First-principles data

Compound; Case; Functional; Remark; Result
amorphous phase of InGaZnO4 (3 K/ps quench); "In atom (neighbours O at 2.05, 2.13, 2.14, 2.20, 2.24 and 2.64 Å; nearest metal Ga at 2.82 Å; 4.5 Å from the defect) at an O vacancy (charge +1; the missing O was bonded to 1 Ga and 2 Zn; nearest metals Ga at 1.5 Å, Zn at 2.0 Å, Zn at 2.0 Å, Ga at 2.9 Å and Ga at 3.0 Å)"; HSE06 on r²SCAN geometries; "a learned potential made the glass; this form is never the stable one in HSE06"; "s-orbital spin population in the atom's PAW sphere 0.002 electrons; p component of the local spin magnetization in the PAW sphere 0.001 electrons; local d spin magnetization in the PAW sphere 0.001 electrons"
amorphous Ga-Zn-O with Ga:Zn = 5:1; "Ga atom (neighbours O at 1.82, 1.85, 1.87 and 1.87 Å; nearest metal Ga at 2.79 Å; 4.12 Å from the defect) at an O vacancy (charge +1; the missing O was bonded to 3 Ga; nearest metals Ga at 1.6 Å, Ga at 2.3 Å, Ga at 2.5 Å, Ga at 2.9 Å and Ga at 3.3 Å)"; r²SCAN; "a learned potential made the glass; it may ionize in a larger cell; this form is never the stable one in HSE06"; "s-orbital spin population in the atom's PAW sphere 0.007 electrons; p component of the local spin magnetization in the PAW sphere 0.004 electrons; local d spin magnetization in the PAW sphere 0.001 electrons"
a-Ga2O3; "Ga atom (neighbours O at 1.85, 1.85 and 1.89 Å; nearest metal Ga at 2.82 Å; 1.41 Å from the defect) with the most spin in its sphere at an O vacancy holding one H (charge 0; as H on metal; the missing O was bonded to 3 Ga; nearest metals Ga at 1.4 Å, Ga at 1.8 Å, Ga at 2.6 Å, Ga at 3.4 Å and Ga at 3.5 Å)"; HSE06 on r²SCAN geometries; "a learned potential made the glass; this form is never the stable one in HSE06"; "s-orbital spin population in the atom's PAW sphere 0.115 electrons; p component of the local spin magnetization in the PAW sphere 0.111 electrons; local d spin magnetization in the PAW sphere 0.011 electrons"
amorphous Ga-Zn-O with Ga:Zn = 1:5; "Zn atom (neighbours O at 1.92, 1.98 and 2.02 Å; H at 1.72 Å; nearest metal Ga at 2.96 Å; 1.72 Å from the defect) at an O vacancy holding one H (charge 0; as H on metal; the missing O was bonded to 1 Ga and 3 Zn; nearest metals Ga at 1.7 Å, Zn at 2.0 Å, Zn at 2.0 Å, Zn at 2.2 Å and Zn at 3.1 Å)"; HSE06 on r²SCAN geometries; "a learned potential made the glass; this form is never the stable one in HSE06"; "s-orbital spin population in the atom's PAW sphere 0.002 electrons; p component of the local spin magnetization in the PAW sphere 0.005 electrons; local d spin magnetization in the PAW sphere 0.003 electrons"
amorphous In-Ga-Zn-O (In:Ga:Zn = 1:2:1); "Ga atom (neighbours O at 1.89, 1.91, 1.91, 1.93 and 2.08 Å; nearest metal Ga at 2.81 Å; 4.93 Å from the defect) at an O vacancy (charge +1; the missing O was bonded to 1 In, 1 Ga and 1 Zn; nearest metals Ga at 1.9 Å, Zn at 2.3 Å, In at 2.5 Å, Ga at 3.2 Å and Zn at 3.2 Å)"; r²SCAN; "a learned potential made the glass; this form is never the stable one in HSE06"; "s-orbital spin population in the atom's PAW sphere 0.005 electrons; p component of the local spin magnetization in the PAW sphere 0.004 electrons; local d spin magnetization in the PAW sphere 0.001 electrons"
amorphous Ga-Zn-O with Ga:Zn = 2:1; "Ga atom (neighbours O at 1.83, 1.85, 1.85 and 1.89 Å; nearest metal Ga at 3.13 Å; 4.19 Å from the defect) at an O vacancy (charge +1; the missing O was bonded to 3 Ga; nearest metals Ga at 1.8 Å, Ga at 1.8 Å, Ga at 2.6 Å, Ga at 3.5 Å and Ga at 3.5 Å)"; r²SCAN; "a learned potential made the glass; this form is never the stable one in HSE06"; "s-orbital spin population in the atom's PAW sphere 0.002 electrons; p component of the local spin magnetization in the PAW sphere 0.001 electrons; local d spin magnetization in the PAW sphere 0.001 electrons"
amorphous In-Ga-Zn-O (In:Ga:Zn = 4:2:3); "In atom (neighbours O at 2.02, 2.15, 2.15, 2.23 and 2.37 Å; nearest metal Zn at 2.96 Å; 2.27 Å from the defect) at an O vacancy holding one H (charge 0; as H on metal; the missing O was bonded to 1 In, 1 Ga and 2 Zn; nearest metals In at 1.7 Å, In at 2.2 Å, In at 2.3 Å, Zn at 2.9 Å and Ga at 3.4 Å)"; r²SCAN; "a learned potential made the glass; this form is never the stable one in HSE06"; "s-orbital spin population in the atom's PAW sphere 0.019 electrons; p component of the local spin magnetization in the PAW sphere 0.028 electrons; local d spin magnetization in the PAW sphere 0.010 electrons"
amorphous In-Ga-Zn-O (In:Ga:Zn = 1:1:2); "Ga atom (neighbours O at 1.78, 1.82, 1.87 and 2.03 Å; nearest metal Zn at 2.90 Å; 4.48 Å from the defect) at interstitial H (charge 0; as H on metal; nearest metals Zn at 1.6 Å, Zn at 2.1 Å, Zn at 2.8 Å, Zn at 3.2 Å and In at 3.3 Å)"; r²SCAN; "a learned potential made the glass; the structure isn't a minimum in HSE06; this form is never the stable one in HSE06"; "s-orbital spin population in the atom's PAW sphere 0.002 electrons; p component of the local spin magnetization in the PAW sphere 0.006 electrons; local d spin magnetization in the PAW sphere 0.003 electrons"
amorphous In-Zn oxide (In:Zn = 1:3); "Zn atom (neighbours O at 1.91, 1.94 and 1.96 Å; nearest metal Zn at 2.97 Å; 2.37 Å from the defect) at an O vacancy (charge +1; the missing O was bonded to 4 Zn; nearest metals Zn at 1.9 Å, Zn at 2.1 Å, Zn at 2.3 Å, Zn at 2.4 Å and Zn at 3.4 Å)"; LAK on r²SCAN geometries; "a learned potential made the glass; the structure isn't a minimum in HSE06; it may ionize in a larger cell; this form is never the stable one in HSE06"; "s-orbital spin population in the atom's PAW sphere 0.003 electrons; p component of the local spin magnetization in the PAW sphere 0.005 electrons; local d spin magnetization in the PAW sphere 0.009 electrons"
amorphous In-Ga-Zn-O (In:Ga:Zn = 1:4:1); "Ga atom (neighbours O at 1.90, 1.93, 1.93, 1.98 and 2.02 Å; nearest metal Ga at 2.97 Å; 3.43 Å from the defect) at interstitial H (charge 0; as H on metal; nearest metals Zn at 2.0 Å, Ga at 2.1 Å, Ga at 2.6 Å, Ga at 2.9 Å and Ga at 3.2 Å)"; r²SCAN; "a learned potential made the glass; this form is never the stable one in HSE06"; "s-orbital spin population in the atom's PAW sphere -0.001 electrons; p component of the local spin magnetization in the PAW sphere -0.001 electrons; local d spin magnetization in the PAW sphere 0.000 electrons"
amorphous In-Ga-O with In:Ga = 1:1; "In atom (neighbours O at 2.06, 2.11, 2.14, 2.23, 2.29 and 2.40 Å; nearest metal Ga at 2.99 Å; 5.51 Å from the defect) at an O vacancy (charge +1; the missing O was bonded to 2 In and 1 Ga; nearest metals In at 2.0 Å, Ga at 3.1 Å, In at 3.1 Å, Ga at 3.2 Å and Ga at 3.2 Å)"; HSE06 on r²SCAN geometries; "a learned potential made the glass; this form is never the stable one in HSE06"; "s-orbital spin population in the atom's PAW sphere 0.002 electrons; p component of the local spin magnetization in the PAW sphere 0.001 electrons; local d spin magnetization in the PAW sphere 0.001 electrons"
amorphous Ga-Zn oxide (Ga:Zn = 1:2); "O atom (neighbours Zn at 1.90 Å (which has 4 O), Zn at 1.92 Å (4 O), Zn at 2.01 Å (4 O), Zn at 2.08 Å (3 O); 3.35 Å from the defect) at an O vacancy (charge +1; the missing O was bonded to 1 Ga and 2 Zn; nearest metals Zn at 1.7 Å, Ga at 1.9 Å, Zn at 2.5 Å, Zn at 3.4 Å and Zn at 3.4 Å)"; LAK on r²SCAN geometries; "a learned potential made the glass; this form is never the stable one in HSE06"; "s-orbital spin population in the atom's PAW sphere 0.003 electrons; p component of the local spin magnetization in the PAW sphere 0.047 electrons"
amorphous In-Ga-Zn oxide (In:Ga:Zn = 1:3:6); "In atom (neighbours O at 2.07, 2.16, 2.29 and 2.63 Å; nearest metal Zn at 3.20 Å; 2.04 Å from the defect) with the most spin in its sphere at an O vacancy (charge +1; the missing O was bonded to 1 In and 2 Zn; nearest metals In at 2.0 Å, Zn at 2.5 Å, Zn at 2.9 Å, Zn at 2.9 Å and Zn at 3.0 Å)"; HSE06 on r²SCAN geometries; "a learned potential made the glass; it may ionize in a larger cell; this form is never the stable one in HSE06"; "s-orbital spin population in the atom's PAW sphere 0.217 electrons; p component of the local spin magnetization in the PAW sphere 0.077 electrons; local d spin magnetization in the PAW sphere 0.000 electrons"
amorphous Ga-Zn-O with Ga:Zn = 1:1; "Zn atom (neighbours O at 1.91, 2.00, 2.05 and 2.16 Å; H at 1.76 Å; nearest metal Zn at 2.88 Å; 1.76 Å from the defect) at interstitial H (charge 0; as H on metal; nearest metals Zn at 1.8 Å, Zn at 1.9 Å, Ga at 2.5 Å, Ga at 3.2 Å and Zn at 3.5 Å)"; r²SCAN; "a learned potential made the glass; the structure isn't a minimum in HSE06; this form is never the stable one in HSE06"; "s-orbital spin population in the atom's PAW sphere -0.008 electrons; p component of the local spin magnetization in the PAW sphere 0.007 electrons; local d spin magnetization in the PAW sphere 0.063 electrons"
amorphous In-Ga-Zn-O (In:Ga:Zn = 1:3:2); "O atom (neighbours Ga at 1.79 Å (which has 3 O), Ga at 1.99 Å (5 O), In at 2.14 Å (5 O); 2.1 Å from the defect) at an O vacancy (charge +1; the missing O was bonded to 2 Ga and 1 Zn; nearest metals Zn at 2.0 Å, Ga at 2.3 Å, Ga at 2.4 Å, Ga at 3.0 Å and In at 3.4 Å)"; r²SCAN; "a learned potential made the glass; this form is never the stable one in HSE06"; "s-orbital spin population in the atom's PAW sphere 0.008 electrons; p component of the local spin magnetization in the PAW sphere 0.066 electrons"
amorphous In-Ga-O with In:Ga = 1:2; "In atom (neighbours O at 1.99, 2.07, 2.13 and 2.27 Å; nearest metal Ga at 3.00 Å; 2.29 Å from the defect) at an O vacancy (charge +1; the missing O was bonded to 4 In; nearest metals In at 2.2 Å, In at 2.3 Å, In at 2.3 Å, Ga at 3.3 Å and Ga at 3.6 Å)"; HSE06 on r²SCAN geometries; "a learned potential made the glass; it may ionize in a larger cell; this form is never the stable one in HSE06"; "s-orbital spin population in the atom's PAW sphere 0.044 electrons; p component of the local spin magnetization in the PAW sphere 0.024 electrons; local d spin magnetization in the PAW sphere 0.009 electrons"